Computed values

## molybdenum monocarbide in P-6m2, hexagonal, Fe on the C site
optB86b-vdW on r2SCAN geometries results
remark: not checked against measurements
solution energy of Fe relative to bulk Fe and diamond: 4.41 eV

## amorphous gallium zinc oxide with an atomic Ga:Zn ratio of 2:1, O atom (neighbours Ga at 1.83 Å (which has 3 O), Ga at 1.98 Å (5 O), Ga at 2.07 Å (5 O); 2.87 Å from the defect) at an O vacancy (charge 0; the missing O was bonded to 2 Ga and 1 Zn; nearest metals Ga at 1.5 Å, Ga at 1.6 Å, Zn at 1.6 Å, Zn at 3.7 Å and Ga at 3.8 Å), 1 eV broadening, energy scale calibrated to ZnO's measured peak
r2SCAN with half a core hole results
remark: such values missed their lab check; a learned potential made the glass
O K-edge absorption onset at a cross section of 0.25 Mb: 531.47 eV
E_centroid (O K-edge XAS, 528–548 eV): 539.28 eV
O K-edge XAS peak position (1st of 2 peaks): 534.4 eV
photon energy of O K-edge absorption peak 2 of 2: 539.5 eV

## corundum (aluminum oxide), complex of Mg on the Al site and Zr on the Al site, charge -1, spin 1/2, about C1 symmetry, nucleus: Zr with 6 O at 1.97 to 2.21 Å, part of the defect and with the most spin
PBEsol on HSE06 geometries results
remark: hardly checked against measurements for such a metal; much of the isotropic part may be the PAW potential's error; the isotropic part is numerically unsure by about 3 MHz; the orbital term is left out, and may be large; the isotropic part lacks core polarization
⁹¹Zr isotropic hyperfine coupling constant: 104 MHz

## GaAlAs2 (space group P-4m2) in which Se replaces 1.56% of the As atoms (3.4×10²⁰ cm⁻³), ordered alloy, periodic array of neutral dopants, at the undoped r2SCAN lattice, site symmetry mm2
r²SCAN results
remark: not checked against measurements
mean nearest-neighbour distance of selenium: 2.558 Å
minimum nearest-neighbour distance of Se: 2.512 Å
maximum nearest-neighbour distance of Se: 2.604 Å
displacement of the Se atom from its ideal lattice site: 0.00 Å
average nearest-neighbor distance of the replaced atom in the undoped crystal: 2.457 Å

## one H substituting for O in amorphous In-Ga-Sn oxide (In:Ga:Sn = 4:1:1)
HSE06 (relaxed in HSE06) results
remark: a learned potential made the glass; not checked against measurements
σ over sites of the H insertion energy per atom, from H2 gas into the vacancy, empty charge state 0, filled charge state +1, EF = CBM: 0.37 eV
σ over sites of the H insertion energy per atom, from H2 gas into the vacancy, empty charge state +2, filled charge state +1, EF = CBM: 0.43 eV

## Si2H6* → 2 SiH3* over Si-terminated Mo3Si(110) bearing 3.7 N(CH3)2 per nm², 1.35 nm² cell
optB88-vdW//rev-vdW-DF2 results
remark: the same calculation in rev-vdW-DF2 missed its lab check on clean surfaces' barriers; the layer rearranges into a higher form than its reference, and a lower one may exist; the search may have missed a lower arrangement of the layer; the clean surface's value is doubtful
difference in gas-referenced transition-state energy between the covered and clean surfaces (covered − clean): 0.26 eV

## P in the Σ11 (113) symmetric grain boundary with a [1-10] tilt axis in bcc Mo, substituting for Mo, 1.01 solute atoms per nm²
r²SCAN results
minimum P-Mo distance: 2.43 Å
Bader charge on the phosphorus solute: -1.17 e
GB expansion along the plane normal, referenced to the clean GB: -0.06 Å

## 4H-SiC(000-1) with one H on each top C atom, after adsorbing 1.0 O per nm², 0.98 nm² cell
r2SCAN+rVV10 results
remark: a rebuilt layer, which a real surface needn't reach; on the hexagonally stacked one of this polytype's two terraces
nbb,broken per simulation cell: 3

## wurtzite zinc oxide in P63mc, hexagonal, Ni on the Zn site, charge 0, spin 1, about Cs symmetry, nucleus: O with 3 Zn at 1.96 to 1.97 Å and 1 Ni at 1.99 Å, 1.99 Å from the atom with the most spin
r2SCAN on HSE06 geometries results
remark: rough, as it's sensitive to the k-mesh; in a test radical the isotropic part was over 25% off the all-electron value
isotropic part of the ¹⁷O hyperfine tensor: -3.98 MHz
anisotropic ¹⁷O hyperfine coupling constant b (A∥ = a + 2b): 1.52 MHz

## bare Ge(100), with buckled dimers (p(2×2)), band of the C-H stretch of CH2 bonded to C and N (the lower in wavenumber of 2 such; one mode per cell) at the reacting site after the step Hf(NEtMe)4 → Hf(NEtMe)3* + NEtMe*, 1.3 nm² cell
rev-vdW-DF2 results
remark: the product may have lower forms
average length of the stretching bonds: 1.114 Å

## β-PbF2 (111) facet, reaction Pb(NH3)* + NH3(g) → Pb(NH3)2* at a top Pb atom (originally bonded to 7 F), 1.35 nm² cell
HSE06-D3(BJ)//r2SCAN+rVV10 results
remark: not checked against measurements; a state may be metastable
ΔE_uptake of the ligand: -0.33 eV

## the gas-phase dissociation AlMe(dmae) → AlMe + dmae, dmae: 2-dimethylaminoethoxo
CCSD(T)//ωB97X-D3(BJ) results
remark: not checked against measurements
bond cleavage energy at 0 K: 4.16 eV

## gas-phase reaction HfCl4 + PH3 → Hf(PH2)Cl3 + HCl
PBE0-D3(BJ)//ωB97X-D3(BJ) results
remark: the same calculation in ωB97M-V missed its lab check on transition metals' reaction enthalpies
ΔH_rxn at 298 K: 137.0 kJ mol⁻¹

## amorphous In-Ga-Zn oxide (In:Ga:Zn = 1:1:2), Zn atom (neighbours O at 1.97, 1.98, 2.01 and 2.02 Å; nearest metal Zn at 2.89 Å; 5.1 Å from the defect) at an O vacancy with one H 2.2 Å away (charge 0; as H on metal; the missing O was bonded to 2 Ga and 1 Zn; the metals nearest to the vacant site are Ga at 1.9 Å, Zn at 2.5 Å, Ga at 2.7 Å, Zn at 3.1 Å and Zn at 3.2 Å)
LAK on r2SCAN geometries results
remark: a learned potential made the glass; this form is never the stable one in HSE06
site-projected s spin magnetisation (PAW sphere): 0.004 electrons
p-electron spin moment of the atom within its PAW sphere: 0.003 electrons
l = 2 spin population in the atom's PAW augmentation sphere: 0.002 electrons

## gas-phase ion-pair formation e⁻ + SnH3(hmds) → SnH2(hmds)⁺ + H⁻ + e⁻, hmds: bis(trimethylsilyl)amido
r2SCAN-D4//ωB97X-D3(BJ) results
remark: not checked against measurements
thermodynamic threshold energy at 0 K: 8.85 eV

## Cl-terminated α-cristobalite SiO2(101) (4.9 Cl nm⁻²), etch step (*O)3SiCl + HF(g) + H2O(g) → (*O)2SiClF + *OH + H2O(g) (HF breaking the Si-O back bond, with H2O as the proton's relay), 1.63 nm² cell
RPBE//r2SCAN+rVV10 results
remark: r2SCAN+rVV10 missed its lab check on barriers; the product is barely a minimum
activation energy of the reverse reaction starting from the adsorbed products: -0.02 eV